orthorhombic Sn2PtCdO6 (space group Cmmm, no. 65), uniaxial strain ∥ [001]: +1.5% by HSE (remark: doubtful) -> computed smallest direct gap 1.444 eV
rock salt lead sulphide, (111) biaxial strain, ε = +1% by r2SCAN0 -> computed smallest direct gap 1.661 eV, energy relative to the unstrained cell 1.219 meV/atom, mean in-plane stress, positive in tension 0.854 GPa [observed: unstrained PbS (rocksalt, Fm-3m): smallest direct gap = 0.41 eV (300 K, direct)]
monoclinic GaCsSe2 (space group C2, no. 5) by BLYP -> computed smallest direct gap 2.461 eV
rhombohedral Sr3GeN3 (space group R-3, no. 148) by M11 -> computed smallest direct gap 4.711 eV